formula; space group; system; theory; remark; result
alpha-aluminum(III) oxide; -; S(O), M_tot = 0 μ_B at q = +4, M_tot = 1 μ_B at q = +3; DD-r²SCAN; "it has rearranged away from the named sites; one charge is never the lowest (negative U); an unsure charge correction"; "transition level above valence band (+4/+3) 4.69 eV; transition level below conduction band (+4/+3) 5.46 eV"
Ge substituting for Mo in free-standing monolayer 2H-MoTe2; -; -; rev-vdW-DF2; such values missed their lab check; "transition level above valence band (+1/0) -0.08 eV; transition level below conduction band (+1/0) 1.19 eV; transition level relative to the vacuum level (+1/0) -5.16 eV; transition level above valence band (0/-1) 0.62 eV; transition level below conduction band (0/-1) 0.49 eV; transition level relative to the vacuum level (0/-1) -4.46 eV"
rutile germanium(IV) oxide; #136; C(i); r²SCAN with HSE06 band edges; "a lower state may be missing; the host's gap may be too narrow"; "transition level above valence band (+2/0) 3.33 eV; transition level below conduction band (+2/0) 0.42 eV"
Se substituting for W in free-standing monolayer 2H-WSe2; -; -; r²SCAN+rVV10+SOC; such values missed their lab check; "transition level above valence band (+1/0) -0.15 eV; transition level below conduction band (+1/0) 1.56 eV; transition level relative to the vacuum level (+1/0) -5.24 eV; transition level above valence band (0/-1) 0.93 eV; transition level below conduction band (0/-1) 0.48 eV; transition level relative to the vacuum level (0/-1) -4.16 eV"